strontium zirconium oxide (Sr₃Zr₂O₉) (space group Cmc2₁, no. 36) | the learned potential PET-MAD, at its own relaxed structure and not DFT's | mean atomic volume of the MLFF-optimized structure: 13.44 Å3/atom | E_f (MLIP energies, MLIP-relaxed geometries): -2.985 eV/atom | machine-learned force field energy above the hull of competing phases at MLFF-optimised geometries: 49 meV per atom
strontium uranium titanium oxide (SrUTi₂O₆) (space group Pmn2₁, no. 31) | the learned potential PET-OMATPES, at its own relaxed structure and not DFT's | mean atomic volume of the MLFF-optimized structure: 12.04 Å3/atom | E_f (MLIP energies, MLIP-relaxed geometries): -3.324 eV/atom | machine-learned force field energy above the hull of competing phases at MLFF-optimised geometries: 59 meV per atom
rubidium nickel oxide (Rb₃NiO₆) (space group Cm, no. 8) | the learned potential PET-OMATPES, at its own relaxed structure and not DFT's | mean atomic volume of the MLFF-optimized structure: 19.69 Å3/atom | E_f (MLIP energies, MLIP-relaxed geometries): -1.065 eV/atom | machine-learned force field energy above the hull of competing phases at MLFF-optimised geometries: 51 meV per atom
mercury oxide (Hg₃O) (space group P4₂/ncm, no. 138) | the learned potential PET-MAD, at its own relaxed structure and not DFT's | mean atomic volume of the MLFF-optimized structure: 25.02 Å3/atom